[PBEsol] SiO₂ (amorphous, surface OH: 4.1 nm⁻²), band of the umbrella of CH3 bonded to O (2 modes per cell) at the reacting site after the step O-H* + O-Hf(OMe)3* → (O)2Hf(OMe)2* + MeOH (earlier: Hf(OMe)4 monomer binds at O-H and loses OMe as MeOH), supercell cross-section 1.5 nm² (remark: such values missed their lab check in r2SCAN+rVV10; one small patch, and a learned potential made the glass; the product may have lower forms): harmonic freq. (intensity-weighted avg.) = 1407 1/cm